Relaxed structures from a DFT study of the gas-phase reaction Mo(MeCp)(CO)(NO) + SiH3NHSiH3 → MoH(N(SiH3)2)(MeCp)(CO)(NO); second reactant: a molecular model of an imide bridge, surface modeled: silicon nitride

They can include metastable forms and fragments. Learned potentials proposed many of the starting structures.

A free molecule (7 C, 14 H, 1 Mo, 2 N, 2 O and 2 Si atoms, singlet), relaxed in ωB97X-D3(BJ):
28
pbc="F F F"
Mo -0.409 0.141 -1.075
C -0.34 -0.729 2.333
H 0.081 0.26 2.56
H 0.482 -1.452 2.256
H -0.984 -1.031 3.175
C -1.153 -0.692 1.078
C -1.972 0.391 0.653
H -2.083 1.343 1.17
C -2.64 0 -0.548
H -3.35 0.604 -1.113
C -2.219 -1.32 -0.869
H -2.563 -1.913 -1.715
C -1.284 -1.739 0.122
H -0.781 -2.705 0.167
C 0.997 -0.405 -2.479
O 1.719 -0.665 -3.316
H -0.875 -0.424 -2.599
N -0.599 1.779 -1.72
O -0.94 2.828 -2.097
Si 1.564 2.047 0.54
H 0.353 2.566 1.246
H 1.821 2.974 -0.597
H 2.713 2.152 1.488
N 1.352 0.429 0.053
Si 2.506 -0.799 0.271
H 3.51 -0.878 -0.832
H 3.256 -0.628 1.547
H 1.84 -2.136 0.3

The reactants' complex (7 C, 14 H, 1 Mo, 2 N, 2 O and 2 Si atoms, singlet), relaxed in ωB97X-D3(BJ):
28
pbc="F F F"
Mo 0.197 0.48 -0.471
C -0.611 1.986 2.431
H -1.304 2.675 2.94
H 0.412 2.365 2.571
H -0.683 1.004 2.92
C -0.952 1.881 0.972
C -1.893 0.975 0.39
H -2.508 0.261 0.937
C -1.971 1.249 -1.015
H -2.601 0.726 -1.733
C -1.073 2.305 -1.301
H -0.886 2.737 -2.284
C -0.438 2.696 -0.084
H 0.295 3.495 0.029
C 1.399 0.425 -2.094
O 2.079 0.391 -3.01
N 1.595 0.126 0.572
O 2.467 -0.083 1.318
Si 1.825 -3.105 -1.019
H 2.864 -2.044 -0.93
H 2.488 -4.427 -0.859
H 1.239 -3.027 -2.385
N 0.62 -2.982 0.205
H 0.629 -3.707 0.908
Si -0.537 -1.713 0.416
H -0.698 -1.536 1.896
H -0.058 -1.039 -1.263
H -1.898 -2.113 -0.054
